Calculated properties

tetragonal ZrRh₃In₂ (#123)
functional: DFT (r2SCAN)
nearest neighbours (Rh–In): 2.79 Å
nearest neighbours (Zr–Rh): 2.79 Å

tetragonal Ag₆GaSb (#123)
functional: DFT (r2SCAN)
nearest neighbours (Ag–Ag): 2.87 Å
nearest neighbours (Ag–Ga): 2.87 Å
nearest neighbours (Ag–Sb): 2.94 Å

tetragonal BaZrPt (#129)
functional: DFT (r2SCAN)
nearest neighbours (Zr–Pt): 2.70 Å
nearest neighbours (Ba–Pt): 3.42 Å

RbAcMnSe3 (P21/m)
functional: r2SCAN+rVV10
nearest neighbours (Mn–Se): 2.48 Å
nearest neighbours (Ac–Se): 3.07 Å
nearest neighbours (Rb–Se): 3.47 Å

tetragonal Pd₂CrSe₄ (#91)
functional: DFT (r2SCAN)
nearest neighbours (Pd–Se): 2.44 Å
nearest neighbours (Cr–Se): 2.52 Å

tetragonal MnCo₄Ni₄ (#139)
functional: DFT (r2SCAN)
nearest neighbours (Co–Co): 2.38 Å
nearest neighbours (Ni–Ni): 2.44 Å
nearest neighbours (Mn–Ni): 2.51 Å

monoclinic La₂ZnPtO₆ (#14)
functional: DFT (r2SCAN)
nearest neighbours (Pt–O): 2.03 Å
nearest neighbours (Zn–O): 2.07 Å
nearest neighbours (La–O): 2.40 Å

YbTaRu2 (P4/mmm)
functional: DFT (r2SCAN)
nearest neighbours (Ta–Ru): 2.70 Å
nearest neighbours (Yb–Ru): 2.95 Å

tetragonal ordered BaPd₂Sn₀.₅Ge₁.₅ (#115)
functional: DFT (r2SCAN)
nearest neighbours (Pd–Ge): 2.56 Å
nearest neighbours (Pd–Sn): 2.70 Å
nearest neighbours (Ba–Pd): 3.44 Å

triclinic Fe₁₃Si₂ (#2)
functional: DFT (r2SCAN)
nearest neighbours (Fe–Fe): 2.44 Å
nearest neighbours (Fe–Si): 2.44 Å

NaTlGeO4 (Pnma)
functional: DFT (r2SCAN)
nearest neighbours (Ge–O): 1.73 Å
nearest neighbours (Tl–O): 2.17 Å
nearest neighbours (Na–O): 2.33 Å

ScV6Ga6 (Immm)
functional: DFT (r2SCAN)
nearest neighbours (V–V): 2.57 Å
nearest neighbours (V–Ga): 2.63 Å
nearest neighbours (Sc–Ga): 2.76 Å